Simulation summary

Task: estimate the DFT-r2SCAN result for interstitial F in rock-salt TaC (Fm-3m) (in the lowest form on its migration path) (remark: not checked against measurements).
Answer: lowest principal value of the elastic dipole (positive if it expands the crystal) 16.1 eV, middle principal value of the elastic dipole (positive if it expands the crystal) 29.2 eV and highest principal value of the elastic dipole (positive if it expands the crystal) 38.0 eV